When the reaction Ir(C2H4)2(Cp)* → Ir(cyclo[CCHCHCHCH])(C2H4)2* + H* on Ir(211) precovered with 5.5 H per nm² (1.82 nm² of surface per periodic cell) is calculated with harmonic transition-state theory on r²SCAN+rVV10//rev-vdW-DF2 (remark: the same calculation in rev-vdW-DF2 missed its lab check on clean surfaces' barriers; an adsorbate's ring lies on the surface, and has nearly left its metal; the barrier may be far too high, as the path may not begin at the reactant's lowest pose; may be too fast, as any rise to the separated fragments isn't counted), the log10 of the forward rate coefficient in s⁻¹ at 200 °C is 3.6, the log10 of the forward rate coefficient in s⁻¹ at 300 °C is 5.1 and the log10 of the forward rate coefficient in s⁻¹ at 400 °C is 6.2.
We ran harmonic transition-state theory on RPBE//rev-vdW-DF2 on the reaction SiH3N(CH3)2* → N(CH3)2* + SiH3* on Si-terminated tetragonal WSi2(112) precovered with 4.0 N(CH3)2 per nm² (1.24 nm² cell) (remark: only an estimate, as no saddle converged; may be too fast, as any rise to the separated fragments isn't counted; the reactant is unbound in this method, so this means little) and found that its log10 of the forward rate coefficient in s⁻¹ at 200 °C is -24.6, its log10 of the forward rate coefficient in s⁻¹ at 300 °C is -18.5 and its log10 of the forward rate coefficient in s⁻¹ at 400 °C is -14.3.
We ran harmonic transition-state theory on rev-vdW-DF2 on the reaction Mo((CH3)3CN)2(N(CH3)2)2* → Mo(CH3C(CH2)(CH3)N)((CH3)3CN)(N(CH3)2)2* + H* on Si-terminated tetragonal MoSi2(112) precovered with 4.8 H per nm² (1.65 nm² of surface per periodic cell) (remark: this method missed its lab check on clean surfaces' barriers; may be too fast, as any rise to the separated fragments isn't counted) and found that its log10 of the forward rate coefficient in s⁻¹ at 200 °C is -4.5, its log10 of the forward rate coefficient in s⁻¹ at 300 °C is -1.5, its log10 of the forward rate coefficient in s⁻¹ at 400 °C is 0.7 and its log₁₀ of the reaction probability per gas-surface collision at 300 °C, without blocking by the layer is -1.2.
We ran harmonic transition-state theory on r²SCAN+rVV10//rev-vdW-DF2 on the reaction Ru(acac)3* → Ru(acac)2* + acac* on Ru(0001) precovered with 5.7 CO per nm² (1.59 nm² cell, acac: acetylacetonate) (remark: the same calculation in rev-vdW-DF2 missed its lab check on clean surfaces' barriers; the path may rise further; only an estimate, as no saddle converged; may be too fast, as any rise to the separated fragments isn't counted) and found that its log10 of the forward rate coefficient in s⁻¹ at 200 °C is 1.4, its log10 of the forward rate coefficient in s⁻¹ at 300 °C is 3.3 and its log10 of the forward rate coefficient in s⁻¹ at 400 °C is 4.7.
When the reaction CoF2* → CoF* + F* on Co/Si-terminated CoSi2(110) is calculated with harmonic transition-state theory on RPBE//rev-vdW-DF2, the log10 of the forward rate coefficient in s⁻¹ at 200 °C is 9.8, the log10 of the forward rate coefficient in s⁻¹ at 300 °C is 10.5, the log10 of the forward rate coefficient in s⁻¹ at 400 °C is 10.9 and the log10 of the reverse rate constant in s⁻¹ at 300 °C, per site at unit coverages is -0.8.
We ran harmonic transition-state theory on RPBE//rev-vdW-DF2 on Ni(CH$_{2}$CHCH$_{2}$)(CH$_{2}$CHCH)(ads) → Ni(CH$_{2}$CHCH$_{2}$)(ads) + CH$_{2}$CHCH(ads) on Ni$_{2}$Al$_{3}$(10$\bar{1}$1) with Al termination (remark: the saddle has no imaginary mode on a rigid slab; the barrier may be far too high, as the path may not begin at the reactant's lowest pose) and found that its log10 of the forward rate coefficient in s⁻¹ at 200 °C is 8.5, its log10 of the forward rate coefficient in s⁻¹ at 300 °C is 9.4, its log10 of the forward rate coefficient in s⁻¹ at 400 °C is 10.0 and its log10 of the reverse rate constant in s⁻¹ at 300 °C, per site at unit coverages is 7.3.
When the reaction Mo(HN(CH3)2)(N(CH3)2)3(NH2)* → Mo(N(CH3)2)3(NH2)* + HN(CH3)2* on Mo/N-terminated β-Mo2N(001) is calculated with harmonic transition-state theory on RPBE//rev-vdW-DF2 (remark: the barrier may be too low, as DFT didn't follow the whole path), the log10 of the forward rate coefficient in s⁻¹ at 200 °C is 10.9, the log10 of the forward rate coefficient in s⁻¹ at 300 °C is 11.6, the log10 of the forward rate coefficient in s⁻¹ at 400 °C is 12.1 and the log10 of the reverse rate constant in s⁻¹ at 300 °C, per site at unit coverages is -3.5.
When the reaction cyclo[CH2CH2CH2CH2CH2CH2CH2CH2]* → cyclo[CH2CH2CH2CH2CH2CH2CH2CH]* + H* on Rh(100) is calculated with harmonic transition-state theory on rev-vdW-DF2 (remark: this method missed its lab check on barriers), the log10 of the forward rate coefficient in s⁻¹ at 200 °C is 9.6, the log10 of the forward rate coefficient in s⁻¹ at 300 °C is 10.1, the log10 of the forward rate coefficient in s⁻¹ at 400 °C is 10.6, the log10 of the reverse rate constant in s⁻¹ at 300 °C, per site at unit coverages is 8.8 and the reactive sticking coefficient at 300 °C (log10) is 0.0.